Simulation summary

[r²SCAN+rVV10] Na2Rb3I5 in Immm, no. 71: formation energy from the elements = -1.79 eV/atom
[DD-r²SCANH] Cs3Rb3Au4I2 in C2/m: calculated band gap = 4.36 eV
[hybrid DFT (HSE06)] BiLiCa in I4/mmm, no. 139: K0 = 33 GPa
[PBEsol on HSE06 bands + spin-orbit coupling] ZnAlPSe in R3m, +2.4% biaxial strain in the (0001) plane: one-third of the trace of the electron mobility tensor at 300 K = 242.8 cm²/(V s), mean μe in the strained plane at 300 K = 255.9 cm²/(V s), electron mobility perpendicular to the strained plane at 300 K = 216.7 cm²/(V s), one-third of the trace of the hole mobility tensor at 300 K = 103.7 cm²/(V s), mean μp within the strained plane at T = 300 K = 45.76 cm²/(V s), p-type carrier mobility at 300 K, perpendicular to the plane of applied strain = 219.6 cm²/(V s)
[DFT (r2SCAN)] WNb3Ta2C6 in P3m1, no. 156: formation energy from the elements = -0.56 eV/atom
[HSE12s] Ca2Cu2In in Immm, on the lattice of Ba2Cu2In: D(E) averaged from about 0.2 eV below to about 0.2 eV above EF = 0.378 states/eV per atom
[DFT (PBEsol)] TaTiMo2P4 in Pmm2: lowest Γ-point phonon frequency excluding acoustic modes (imaginary reported as negative) = 125.3 cm⁻¹, electron-phonon coupling strength λ = 0.190, electron mean free path at 300 K = 10.79 nm
[hybrid DFT (HSE06)] Bi2Ca2Ba in P-3m1, no. 164: formation energy from the elements = -1.08 eV/atom